DFT results

Formula  Space group  System  Method  Remark  Result
wurtzite AlN  P63mc  Zr on Al's site next to a vacancy of Al, charge +1, spin 3/2, about Cs symmetry, nucleus: N with 3 Al at 1.89 to 1.94 Å and 1 Zr at 2.93 Å, 3.55 Å from the atom with the most spin  hybrid DFT (HSE06)  the ground state is unsure  ¹⁴N Fermi contact hyperfine constant 9.60 MHz; nitrogen-14 anisotropic hyperfine parameter (A∥ − a)/2 12.2 MHz; quadrupolar coupling constant CQ for nitrogen-14 5.20 MHz; η_EFG 0.09; net spin within the atom's Voronoi cell 0.814 electrons; spin-up minus spin-down s occupation in the atom's PAW sphere 0.020 electrons
Ni(acac)2 adsorbed on Ni/Si-terminated NiSi(111) precovered with 3.9 I per nm²  -  1.54 nm² cell, acac: acetylacetonate  r2SCAN+rVV10//rev-vdW-DF2  the same calculation in rev-vdW-DF2 missed its lab check on clean surfaces; it binds differently on the clean surface  change in adsorption energy relative to the clean surface (positive = weaker binding) 0.52 eV
amorphous SiO2 with a surface OH density of 4.1 nm⁻²  -  band of the O-H stretch of hydrogen-bonded OH bonded to Si (the 3rd highest in wavenumber of 3 such; one mode per cell) at the reacting site before the step O-H* + (O)2Hf(NEtMe)2* → (O)3Hf(NEtMe)* + HNEtMe (earlier: Hf(NEtMe)4 binds at O-H and loses NEtMe as HNEtMe, then the grafted group loses NEtMe as HNEtMe to another O-H), supercell cross-section 1.5 nm²  DFT (PBEsol)  not checked against measurements; one small patch, and a learned potential made the glass  IR band intensity per simulation cell (electric field along the surface normal) 0.1 km/mol
Rh  Fm-3m  randomly placed Zn atoms on Rh sites, 5.8 per 100 lattice sites  DFT (PBEsol)  -  typical nearest-neighbour Zn–Zn separation 3.41 Å; typical shortest Zn–Rh distance for each Zn atom 2.66 Å; typical nearest-neighbour Rh–Rh separation 2.65 Å
the reaction HCl* → Cl* + H* on Ru/Si-terminated CsCl-type RuSi(110) precovered with 8.2 Cl per nm²  -  0.97 nm² cell  r2SCAN+rVV10//rev-vdW-DF2  the same calculation in rev-vdW-DF2 missed its lab check on clean surfaces' barriers; the layer has a lower arrangement that the search missed; the surface itself rearranges; the layer rearranges into a higher form than its reference, and a lower one may exist; the search may have missed a lower arrangement of the layer; it binds differently on the clean surface  ETS(covered) − ETS(clean), both relative to the gas phase 0.65 eV
quartz-type germanium dioxide  -  substitutional lithium on the germanium site  r2SCAN with HSE06 band edges  the host's gap may be too narrow; the carriers probably lie mostly on the host's atoms  (+1/+2) CTL above the VBM 1.96 eV; (+1/+2) CTL below the CBM 3.52 eV; (0/+1) CTL above the VBM 2.39 eV; (0/+1) CTL below the CBM 3.09 eV; (-1/0) CTL above the VBM 2.66 eV; (-1/0) CTL below the CBM 2.83 eV
monoclinic HfO2  P21/c  F on O's site next to Sr on Hf's site, charge -1, on the O site with 3 Hf at 2.04 to 2.14 Å, atom: Hf with 6 O at 2.04 to 2.22 Å and 1 F at 2.07 Å, 2.1 Å from the defect  r2SCAN ΔSCF  such values missed their lab check, which had only other elements; the frozen core may make Hf's shifts 10 to 20% too large  Hf 4f core-level shift relative to the perfect crystal 0.11 eV; initial-state contribution to the Hf 4f core-level shift relative to the perfect crystal 0.08 eV; ΔEB(Hf 4f) due to final-state effects (vs. the pristine host) 0.03 eV
β-silicon nitride  P6_3/m, No. 176  substitutional magnesium on the silicon site neighboring substitutional hafnium on the silicon site, spin magnetic moments of 1 and 0 μB in charge states +1 and 0, respectively, metastable in charge state 0  hybrid DFT (HSE06)  such values missed their lab check  1D effective phonon energy ħΩ, charge +1, +1/0 CCD 52 meV; lattice relaxation energy in charge state 0, starting from the relaxed structure of charge state +1 0.86 eV; mean number of phonons emitted (Huang–Rhys factor) on relaxing in charge state 0 from the charge +1 geometry 12; 1D effective phonon energy ħΩ, charge 0, +1/0 CCD 64 meV; full width at half maximum of the emission band at 0 K for electron capture at charge +1 0.63 eV
Ni atom inserted into amorphous MgSiO3  -  charge state 0, ground-state site in each structural model, averaged over models  DFT (r2SCAN)  not checked against measurements; a learned potential made the glass; the glass settled further in some cells  E_sol vs. bulk Ni 2.38 eV; solution energy relative to an isolated Ni atom -2.21 eV
interstitial H in the Si3N4/Si(111) interface region  -  within amorphous Si3N4, 0.9 Å off interface 1, attached to 1 N in charge state q = +1, to 1 N in charge state q = -1  DFT (r2SCAN)  one site in one model; one charge is only metastable; the H stays a proton, with its electrons on the stack's own atoms; the same calculation in HSE06 missed its lab check  E(+1/0) − EV, with EV of Si 1.37 eV; E(+1/-1) − EV, with EV of Si 1.05 eV
Pca2_1 ZrO2 (101) slab in vacuum (8 cation layers)  -  polar axis along c, relaxed in-plane cell, unrelaxed (as-cut) areas, positive face with 1 added OH⁻ and negative face with 1 added H⁺ per 37 Å² cell  HSE06 on r2SCAN+rVV10 geometries  not checked against measurements; rough, as the bare film leaves this phase  ΔE_rxn per pair of charges added to the faces (clean-slab reference, H2O consumed, exothermic if negative) -2.084 eV
gas-phase dissociation Pt(CO)2(NMe3)⁻ (in loosely held pieces) → Pt(CO)2⁻ + NMe3  -  -  ωB97M-V//ωB97X-D3(BJ)  not checked against measurements  energy change on dissociation at 0 K 0.25 eV
N(CH3)2-precovered Mo(110) (2.7 N(CH3)2 per nm²) with adsorbed N2H4  -  cell cross-section 1.12 nm^2  RPBE//rev-vdW-DF2  the same calculation in rev-vdW-DF2 missed its lab check on clean surfaces  Ead (negative = bound) -0.46 eV; change in adsorption energy relative to the clean surface (positive = weaker binding) 0.45 eV
Cl-saturated Ge(111) (one Cl bonded to each top Ge atom) after 3.2 Cl per nm² has been adsorbed  -  1.25 nm^2 surface supercell  r2SCAN+rVV10  a rebuilt layer, which a real surface needn't reach; from a provisional projection  average ICOHP of the intact Ge–Ge back bonds before surface modification, for a lifted surface Ge that binds 1 added Cl -5.28 eV; average ICOHP of the intact back bonds to Ge after modification, for a lifted surface Ge atom bonded to 1 added Cl -4.84 eV
O vacancy in the vicinity of the a-SiO2/a-La2O3 interface  -  a-La2O3 side, 4.9 Å from interface 2, site with 4 La nearest neighbors  HISS  one site in one model; the glass itself may hold the carrier; the same calculation in HSE06 missed its lab check  (+1/0) charge transition level above the VBM of amorphous La2O3 4.81 eV
TiB2  P6/mmm  Be on B's site, rich limits set by the pure elements or spontaneous vacancies, ignoring other compounds  DFT (r2SCAN)  not checked against measurements; may not be converged with the cell's size  defect formation energy of dissolved Be, Ti-rich chemical potentials, bulk Be reference -0.38 eV; defect formation energy of dissolved Be, B-rich chemical potentials, bulk Be reference 1.31 eV